Calculations on Pm3OSF5 (Pm) with r²SCAN yield a hole effective mass along b of 1.7 mₑ, a m_h at 10° to [001] of 8.2 mₑ and an effective mass of holes at 10° to the bc-plane normal of 24 mₑ.
Calculations on K2AuTaS4 (Fddd) with r²SCAN+rVV10 yield an a-axis hole mass m_h,a of 0.92 mₑ, a hole effective mass along b of 1.6 mₑ and a hole eff. mass (c direction) of 2.5 mₑ.
With r²SCAN, we obtain for Cu₁₀Zn₄FeGe₅S₂₀ (C2, monoclinic) an effective mass of holes at 9° to the bc-plane normal of 0.93 mₑ, a hole effective mass along b of 1.0 mₑ and a m_h at 9° to [001] of 1.2 mₑ.
Calculations on Cu2SiO3 (Imm2) with r²SCAN yield a hole eff. mass (c direction) of 4.9 mₑ, an a-axis hole mass m_h,a of 5.1 mₑ and a hole effective mass along b of 5.3 mₑ.
Calculations on C₁₀H₁₂CdN₁₀O₄S₂ (P2₁/c, monoclinic) with r²SCAN+rVV10 yield a hole eff. mass (c direction) of 4.8 mₑ and a hole effective mass along b of 27 mₑ.
Calculations on K₃La(PO₄)₂ (P2₁/m, monoclinic) with r²SCAN yield an a-axis hole mass m_h,a of 8.7 mₑ, a hole effective mass along b of 11 mₑ and a hole effective mass perpendicular to the ab plane of 26 mₑ.
With r²SCAN+rVV10, we obtain for Te₂O₃F₂ (P-1, triclinic) a hole mass 31° off the (010) normal of 0.95 mₑ, a m_h at 7° to [001] of 2.6 mₑ and an effective hole mass along a direction 35° from the a axis of 4.4 mₑ.
With r²SCAN, we obtain for NaSiON (Pca21) an a-axis hole mass m_h,a of 2.1 mₑ, a hole eff. mass (c direction) of 4.3 mₑ and a hole effective mass along b of 7.8 mₑ.
With r²SCAN+rVV10, we obtain for SrBi₂Se₄ (Cmcm, orthorhombic) a hole eff. mass (c direction) of 0.29 mₑ, an a-axis hole mass m_h,a of 1.4 mₑ and a hole effective mass along b of 1.4 mₑ.
Calculations on kieserite-type MnSeO₄·H₂O with r²SCAN+U yield a hole eff. mass (2° from [10−1]) of 5.1 mₑ, a hole effective mass along b of 8.0 mₑ and a hole eff. mass (5° from [101]) of 9.7 mₑ.
With r²SCAN+U, we obtain for Rb₇DyFe₆O₂(PO₄)₈ (P-1, triclinic) a hole effective mass at 21° from the normal to the ab plane of 37 mₑ.
Calculations on InAs3O9 (Cc) with r²SCAN yield an effective hole mass along a direction 18° from the a axis of 2.2 mₑ, a hole effective mass along b of 7.0 mₑ and a hole effective mass at 18° from the normal to the ab plane of 8.4 mₑ.
With r²SCAN+U, we obtain for Na₂BaCrO₄ (I-42m, tetragonal) an effective mass of holes in the a–b plane of 4.7 mₑ and a hole eff. mass (c direction) of 29 mₑ.
With r²SCAN, we obtain for Li2NbO3 (C2/m) a hole effective mass along b of 1.7 mₑ, an effective mass of holes at 11° to the bc-plane normal of 1.7 mₑ and a m_h at 11° to [001] of 10 mₑ.
With r²SCAN, we obtain for RbSb(CO₃)₂ (C2/c, monoclinic) an effective hole mass along a direction 2° from the a axis of 2.4 mₑ, a hole effective mass along b of 3.3 mₑ and a hole effective mass at 2° from the normal to the ab plane of 24 mₑ.
Calculations on Na₃VSiO₄(BO₃) (P2₁/m, monoclinic) with r²SCAN+U yield a hole effective mass along b of 6.8 mₑ.
With r²SCAN+rVV10, we obtain for K₂TlRhCl₆ (R-3, rhombohedral) an effective mass of holes in the a–b plane of 4.0 mₑ and a hole eff. mass (c direction) of 3.5 mₑ.
With r²SCAN, we obtain for Tl₂Ti₄O₉ (C2/m, monoclinic) a hole effective mass along b of 1.6 mₑ, an effective mass of holes at 20° to the bc-plane normal of 15 mₑ and a m_h at 20° to [001] of 36 mₑ.
With r²SCAN+rVV10, we obtain for YAgTeS (P2₁, monoclinic) a hole effective mass along b of 0.33 mₑ, an effective mass of holes at 4° to the bc-plane normal of 0.54 mₑ and a m_h at 4° to [001] of 0.88 mₑ.
Calculations on Hf₂RuPdSb₂ (I-42d, tetragonal) with r²SCAN yield an effective mass of holes in the a–b plane of 0.55 mₑ and a hole eff. mass (c direction) of 0.53 mₑ.
With r²SCAN+rVV10, we obtain for V3O6(AsO4) (P-4m2) an effective mass of holes in the a–b plane of 1.6 mₑ and a hole eff. mass (c direction) of 3.7 mₑ.
With r²SCAN, we obtain for K₂Rh₃S₄ (Fmmm, orthorhombic) an a-axis hole mass m_h,a of 1.4 mₑ and a hole effective mass along b of 1.4 mₑ.
Calculations on C₁₇H₁₆N₄ (Pc, monoclinic) with r²SCAN+rVV10 yield a hole eff. mass (c direction) of 4.4 mₑ, a hole effective mass along b of 24 mₑ and a m_h* (⊥ bc plane) of 26 mₑ.
With r²SCAN+U+rVV10, we obtain for CsTlFe₂Br₈ (P-1, triclinic) a hole eff. mass (24° from [01−1]) of 2.1 mₑ, a hole eff. mass (25° from [1−1−1]) of 3.6 mₑ and a hole eff. mass (19° from [111]) of 20 mₑ.